Calculated properties

monoclinic ZrMo2S6 [#8] by GFN1-xTB (tight binding) => density of states within about 0.4 eV of the Fermi level 0.578 states/eV per atom
Ga2AlPSb2 [P3m1], (11-20) surface, 8.4 Å film by DFT-PBEsol => mean distance to the nearest neighbour 2.497 Å, distance between the film's outermost nuclei 7.222 Å, shortest distance between two atoms 2.324 Å